Computed values

formula  space group  functional  result
C₁₈H₂₀N₂NiO₄  P1̄, #2  r2SCAN+rVV10  mean N Bader volume 11.0 Å3; mean H Bader volume 5.9 Å3; mean Ni Bader volume 11.4 Å3; mean C Bader volume 9.5 Å3; mean O Bader volume 14.3 Å3
MgTi₅Co₆  Immm, #71  r2SCAN  shortest Ti–Co bond length 2.54 Å; shortest Mg–Co bond length 2.64 Å
Na₃SbSe₃  P2₁3, #198  r2SCAN+rVV10  average QTAIM charge of Na 0.85 e; average QTAIM charge of Sb 0.86 e; average QTAIM charge of Se -1.14 e
KH₂At  P2₁/m, #11  r2SCAN+rVV10 shifted to the HSE06 gap  n(0) 1.70; ε∞ 2.88; optical constant n at 589 nm 1.74; Δn (long-wavelength limit) 0.047; birefringence value (Δn) at λ = 589 nm 0.051; Abbe value 21
LiSr₂CoN₂  P4₂/mnm, #136  r2SCAN  Vzz(N) 1.17 ×10²¹ V/m²; ηQ(N) 0.53; N quadrupolar coupling constant CQ (absolute value) 0.579 MHz; maximum nitrogen nuclear quadrupole resonance (NQR) frequency 0.511 MHz
HfZrCu₃  Cmcm, #63  r2SCAN  Hf local moment 0.12 Bohr magnetons
Ti₂NbMo₃  Imma, #74  r2SCAN  width of the hyperbolic frequency range 0.00 eV; mean imaginary part of the interband dielectric function from 800 to 2500 nm 41
ZnCr₂PaO₈  F222, #22  r2SCAN+U  mean atomic volume 12.5 Å^3/atom